First-principles data

r²SCAN predicts that MoP$_{8}$ in No. 12 has a calculated band gap of 0.00 eV.
r2SCAN+rVV10 fit to orders predicts that CuFeBr4 in P-42c (transition: Néel) has a Curie-Weiss temperature by the fit to orders of -71 K.
r²SCAN gives LiTaS$_{2}$ in No. 11 a bulk modulus of 82 GPa.
HSEsol gives NaAuTe in No. 194 a net moment of 0.00 μB/atom.
r²SCAN predicts that AgPt$_{3}$O$_{4}$ in No. 223 has an energy of formation of -0.45 eV/atom.
r²SCAN gives LuMn4Al8 in I4/mmm a density of 5.13 g/cm³, an energy above competing phases of -8 meV/atom, a cohesive energy of 3.90 eV/atom and a states at Fermi level of 0.27 per eV per atom.
PBE predicts that Fe4Pt in R-3m has a density of 10.85 g/cm³, an energy above competing phases of 23 meV/atom, a cohesive energy of 5.11 eV/atom and a states at Fermi level of 0.71 per eV per atom.
r²SCAN gives Mg5Au6Sn9 in R3m a density of 8.17 g/cm³, a cohesive energy of 3.26 eV/atom and a states at Fermi level of 0.321 per eV per atom.